Simulation summary

* layered perovskite calcium pyroniobate (P2_1, #4): r2SCAN+rVV10 magnetic moment 0.00 μB/atom
* sodium metagallate (R-3m, #166): r2SCAN meta-GGA (remark: without LO-TO splitting) highest zone-center phonon 576 cm-1